## Mo_Co in CoSi(100) (Co/Si-terminated, site depth 0.1 Å)
BEEF-vdW on rescaled rev-vdW-DF2 geometries results
remark: the same calculation in rev-vdW-DF2 missed its lab check on pure metals
ΔE_seg (this site minus the equivalent site at 4.3 Å depth): -0.65 eV

## Ta (Im-3m), Hf substituting for Ta at the (112) coherent twin boundary, after in-plane rigid-body translation from the ideal configuration
RPBE on r2SCAN geometries results
remark: not checked against measurements
segregation energy at the site closest to the fault plane (negative = bound): -0.129 eV

## GaP (F-43m), Bi on P's site at the coherent twin boundary on (111), a rotation twin, charge 0
r2SCAN (VASP) results
remark: not checked against measurements
segregation energy at the site closest to the fault plane (negative = bound): -0.045 eV

## AlAs (F-43m), N on As's site at the antiphase boundary on (110), after sliding sideways from the ideal structure, charge 0
DFT (r2SCAN) results
remark: not checked against measurements; the reference site may not be converged
segregation energy at the site closest to the fault plane (negative = bound): 0.632 eV
segregation energy at the lowest-energy site near the fault (negative = bound): -0.328 eV

## BAs (F-43m), As vacancy at the (111) coherent twin boundary, rotational twin, charge state +1
PBEsol on rescaled r2SCAN geometries (VASP) results
remark: not checked against measurements; uncertain by about 0.005 eV from the potential step across the fault
dopant segregation energy at the site closest to the fault plane, taken from the side of the polar fault with the lower dopant energy, negative values meaning segregation is favored: 0.091 eV
minimum segregation energy over sites near the planar fault, for the side of the polar fault on which the defect has the lower energy, negative if bound to the fault: 0.006 eV

## SiC (P63mc), P_C at a triple Shockley stacking fault (3SSF) of type (5,3) on (0001), polytype 4H, Zhdanov numbers along the outward normal of the Si face, net charge +1
PBEsol on rescaled r2SCAN geometries (VASP) results
remark: not checked against measurements; uncertain by about 0.01 eV from the potential step across the fault
energy change on moving the guest from a bulk cubic site on its lower-energy side of the polar fault to the site nearest the fault plane (negative if bound): 0.224 eV
energy change on moving the guest from a bulk cubic site on its lower-energy side of the polar fault to the lowest-energy site near the fault (negative if bound): 0.107 eV

## GaN (P63mc), Cd on Ga's site at the extrinsic stacking fault on (0001), charge -1
DFT (r2SCAN) results
remark: not checked against measurements
dopant segregation energy at the site closest to the fault plane, taken from the side of the polar fault with the lower dopant energy, negative values meaning segregation is favored: 0.191 eV
minimum segregation energy over sites near the planar fault, for the side of the polar fault on which the defect has the lower energy, negative if bound to the fault: 0.023 eV

## IrSi(011) slab with one Hf atom substituted at the Ir site 0.8 Å below its Si-terminated surface, b < a < c setting
BEEF-vdW on rescaled rev-vdW-DF2 geometries results
remark: the same calculation in rev-vdW-DF2 missed its lab check on pure metals; reference state: a whole plane shifted sideways, so it may depend on the slab's size
ΔE_seg (this site minus the equivalent site at 3.5 Å depth): 0.17 eV

## O in place of one Si atom 3.1 Å below the Ni-terminated δ-Ni2Si(100) surface, axes b < a < c, O relaxes off the site
RPBE on rescaled rev-vdW-DF2 geometries results
remark: the same calculation in rev-vdW-DF2 missed its lab check on pure metals
ΔE_seg (this site minus the equivalent site at 3.5 Å depth): -0.13 eV

## Hf (P63/mmc), Y replacing Hf at the I2 fault, (0001) plane,
PBEsol on r2SCAN geometries results
remark: not checked against measurements
segregation energy at the site closest to the fault plane (negative = bound): 0.041 eV

## Cu (Fm-3m), La substituting for Cu at the (111) coherent twin boundary
DFT (r2SCAN) results
remark: not checked against measurements
segregation energy at the site closest to the fault plane (negative = bound): -0.048 eV
segregation energy at the lowest-energy site near the fault (negative = bound): -0.059 eV

## W (Im-3m), Hf substituting for W at the unstable stacking fault for 1/2[11-1] slip on (112)
PBEsol on r2SCAN geometries results
remark: not checked against measurements
segregation energy at the site closest to the fault plane (negative = bound): -0.157 eV

## Ge (Fd-3m), Ar occupying an interstitial site at a (111) extrinsic fault, in the q = 0 charge state
PBEsol on rescaled r2SCAN geometries (VASP) results
remark: not checked against measurements
segregation energy E_seg for the most favourable site at or adjacent to the fault (negative for binding): -1.294 eV

## Ru (Fm-3m), substitutional Os on the Ru site at the (111) intrinsic stacking fault
PBEsol on rescaled r2SCAN geometries (VASP) results
remark: not checked against measurements
segregation energy at the site closest to the fault plane (negative = bound): 0.001 eV

## single cobalt atom substituted into the aluminum lattice 2.4 Å beneath the (111) face
rev-vdW-DF2 results
remark: this method missed its lab check on pure metals; a lower magnetic state may have been missed; reference state: a lower magnetic state may have been missed
ΔE_seg (this site minus the equivalent site at 4.7 Å depth): 0.13 eV

## ScAl3 (Pm-3m), Sc substituting for Al at the (111) antiphase boundary, one half-crystal displaced by 1/2[1-10] relative to the other
r2SCAN (VASP) results
remark: not checked against measurements
segregation energy at the site closest to the fault plane (negative = bound): -0.260 eV
segregation energy at the lowest-energy site near the fault (negative = bound): -1.380 eV
change in the fault energy per 1% of sites (of the Al sites, estimated for a dilute random solution): -22.5 mJ/m²

## Rh (Fm-3m), Y substituting for Rh at the (111) coherent twin boundary
DFT (r2SCAN) results
remark: not checked against measurements
segregation energy at the site closest to the fault plane (negative = bound): -0.060 eV
segregation energy at the lowest-energy site near the fault (negative = bound): -0.147 eV

## Ti (P63/mmc), Pd substituting for Ti at the unstable stacking fault for 1/3[-12-10] slip on (10-10)
PBEsol on r2SCAN geometries results
remark: not checked against measurements
segregation energy at the site closest to the fault plane (negative = bound): -0.012 eV
segregation energy at the lowest-energy site near the fault (negative = bound): -0.231 eV

## single copper atom substituted into the molybdenum lattice 2.5 Å beneath the (111) face
rev-vdW-DF2 results
remark: this method missed its lab check on pure metals; reference state: run without spin, though it may be magnetic
ΔE_seg (this site minus the equivalent site at 5.2 Å depth): -0.01 eV

## N-terminated ε-TaN(10-11) with one Ta atom 0.6 Å below the surface replaced by O, O shifts off the site during geometry optimization
RPBE on rescaled rev-vdW-DF2 geometries results
remark: the same calculation in rev-vdW-DF2 missed its lab check on pure metals; metastable, as the impurity lies over 1 eV lower away from the site; reference state: metastable, as a structure with a displaced host atom lies over 1 eV lower
ΔE_seg (this site minus the equivalent site at 3.7 Å depth): -2.38 eV

## Au (Fm-3m), substitutional Se on the Au site at the (111) intrinsic stacking fault
r2SCAN (VASP) results
remark: not checked against measurements
segregation energy at the site closest to the fault plane (negative = bound): -0.102 eV

## MoSi2 (I4/mmm), substitutional Mg on the Mo site at a stacking fault on the (110) plane, one half-crystal displaced by 1/4[1-11] relative to the other
DFT (r2SCAN) results
remark: not checked against measurements
segregation energy at the site closest to the fault plane (negative = bound): 0.225 eV
segregation energy at the lowest-energy site near the fault (negative = bound): -0.171 eV

## AlRu (Pm-3m), Mg substituting for Ru at the (110) antiphase boundary, R = 1/2[1-11], after in-plane sliding away from the ideal structure
RPBE on r2SCAN geometries results
remark: not checked against measurements
segregation energy at the site closest to the fault plane (negative = bound): 0.179 eV
segregation energy at the lowest-energy site near the fault (negative = bound): -0.005 eV

## InAs (F-43m), Mn substituting for In at the (111) coherent twin boundary, rotational twin, charge state -1
DFT (r2SCAN) results
remark: not checked against measurements
dopant segregation energy at the site closest to the fault plane, taken from the side of the polar fault with the lower dopant energy, negative values meaning segregation is favored: 0.000 eV
minimum segregation energy over sites near the planar fault, for the side of the polar fault on which the defect has the lower energy, negative if bound to the fault: -0.002 eV

## Zr (P63/mmc), P replacing Zr at the I2 fault, (0001) plane,
PBEsol on r2SCAN geometries results
remark: not checked against measurements
segregation energy at the site closest to the fault plane (negative = bound): -0.442 eV

## Ir (Fm-3m), Cu substituting for Ir at the (111) coherent twin boundary
PBEsol on r2SCAN geometries results
remark: not checked against measurements
segregation energy at the site closest to the fault plane (negative = bound): -0.186 eV

## Si (Fd-3m), Bi on Si's site at the extrinsic stacking fault on (111), charge +1
PBEsol on rescaled r2SCAN geometries (VASP) results
remark: not checked against measurements
segregation energy at the site closest to the fault plane (negative = bound): 0.009 eV
segregation energy at the lowest-energy site near the fault (negative = bound): -0.068 eV

## InN (P63mc), Ga replacing In at the I2 fault, (0001) plane,, in the q = 0 charge state
DFT (r2SCAN) results
remark: not checked against measurements
segregation energy at the site closest to the fault plane (negative = bound): 0.020 eV
segregation energy at the lowest-energy site near the fault (negative = bound): 0.000 eV
change in fault energy per 1% of sites, estimated for a dilute random solid solution: -0.5 mJ/m²

## GaAs (F-43m), C substituting for As at the (111) coherent twin boundary, rotational twin, charge state -1
HSE06 on r2SCAN geometries (VASP) results
remark: not checked against measurements; uncertain by about 0.005 eV from the potential step across the fault
dopant segregation energy at the site closest to the fault plane, taken from the side of the polar fault with the lower dopant energy, negative values meaning segregation is favored: 0.038 eV
minimum segregation energy over sites near the planar fault, for the side of the polar fault on which the defect has the lower energy, negative if bound to the fault: 0.003 eV

## C (Fd-3m), Tl substituting for C at the (111) coherent twin boundary, in the q = -1 charge state
PBEsol on r2SCAN geometries results
remark: not checked against measurements
segregation energy at the site closest to the fault plane (negative = bound): -0.607 eV